DFT results

Crystal, Symmetry, System, Functional, Result
CoNi4Al2Si3 (cobalt nickel aluminum silicide), "Amm2, no. 38", -, SCAN, DOS near E_F (about ±0.4 eV) 0.371 states/eV per atom
KH2PO3S, Cm, "neutral H vacancy, 32-atom cell, from the pure elements", DFT-r2SCAN, formation energy 2.34 eV
MoWSe4 (molybdenum tungsten selenide), "C2/m, no. 12", "2D sheet, layer count 2", PBE+D3(BJ), mean nearest-neighbor separation 2.531 Å; height difference Δz between the highest and lowest atoms 9.751 Å; mean interlayer distance 6.391 Å
In3PAsSb, "P3m1, no. 156", "Cd-for-In substitution (Cd_In) (next to 1 As and 3 Sb), sublattice concentration 1/12", HSE06+D3(BJ), theoretical highest occupied to lowest unoccupied eigenvalue gap 0.000 eV
In2AsSb (100), "Pmn21, no. 31", 9.1-Å-thick slab, MACE-MPA-0 (machine-learned potential), surface energy per unit area 0.40 J m-2
Cd2ZnSe2Te, "P1, no. 1", -, DFT-PBEsol, theoretical bandgap energy 0.55 eV
CuPt-type InAlP2, -, -, DFT-PBEsol, volume per atom 22.8 A^3/atom
cubic SrTiO3, "Pm-3m, no. 221", "La-for-Sr substitution (La_Sr), sublattice concentration 1/8", DFT-PBEsol, "lattice parameter a 3.895 Å; doped-site bond distance d_avg, averaged over the 12 nearest neighbours 2.708 Å; change in cell volume per atom 0.180 %"